{"compound": "Al3P3N8", "space_group": "P4332", "method": "DD-r2SCANH", "difference between the lowest direct and fundamental band gaps (E_dir − Eg) in DD-r2SCANH [eV]": 0.00}
{"compound": "SrO", "space_group": "Pa-3", "method": "DD-r2SCANH with spin-orbit coupling", "difference between the lowest direct and fundamental band gaps (E_dir − Eg) in DD-r2SCANH [eV]": 0.00}
{"compound": "PbWS4", "space_group": "I41/a", "method": "DD-r2SCANH with spin-orbit coupling", "difference between the lowest direct and fundamental band gaps (E_dir − Eg) in DD-r2SCANH [eV]": 0.15}
{"compound": "bismuth niobate (BiNbO4)", "space_group": "P3", "method": "DD-r2SCANH with spin-orbit coupling", "difference between the lowest direct and fundamental band gaps (E_dir − Eg) in DD-r2SCANH [eV]": 0.55}
{"compound": "γ-Ca2SiO4", "space_group": "Pnma", "method": "DD-r2SCANH", "difference between the lowest direct and fundamental band gaps (E_dir − Eg) in DD-r2SCANH [eV]": 0.13}
{"compound": "CaIrO3-type magnesium metasilicate", "method": "DD-r2SCANH", "difference between the lowest direct and fundamental band gaps (E_dir − Eg) in DD-r2SCANH [eV]": 0.00}
{"compound": "bismuth(III) oxide (Bi2O3)", "space_group": "P62", "method": "DD-r2SCANH with spin-orbit coupling", "difference between the lowest direct and fundamental band gaps (E_dir − Eg) in DD-r2SCANH [eV]": 0.08}
{"compound": "MgAl2Se4", "space_group": "R-3m", "method": "DD-r2SCANH with spin-orbit coupling", "difference between the lowest direct and fundamental band gaps (E_dir − Eg) in DD-r2SCANH [eV]": 0.00}
{"compound": "SrHgSb2O7", "space_group": "Imma", "method": "DD-r2SCANH with spin-orbit coupling", "difference between the lowest direct and fundamental band gaps (E_dir − Eg) in DD-r2SCANH [eV]": 0.41}
{"compound": "B1 beryllia", "method": "DD-r2SCANH", "difference between the lowest direct and fundamental band gaps (E_dir − Eg) in DD-r2SCANH [eV]": 0.32}
{"compound": "TiMoCo2Ge2", "space_group": "P-4m2", "method": "DD-r2SCANH with spin-orbit coupling", "difference between the lowest direct and fundamental band gaps (E_dir − Eg) in DD-r2SCANH [eV]": 0.72}
{"compound": "Sr2Sc2B4O11", "space_group": "P-1", "method": "DD-r2SCANH with spin-orbit coupling", "difference between the lowest direct and fundamental band gaps (E_dir − Eg) in DD-r2SCANH [eV]": 0.00}